Computed values

Formula; Space group; System; Method; Total energy per atom referenced to zero strain [meV/atom]; σ_uniaxial (tensile > 0) [GPa]
indium monobismuthide (InBi); Immm, #71; +1% uniaxial strain along [100], other dimensions held; MACE-MPA-0 (machine-learned potential); 0.713; 0.730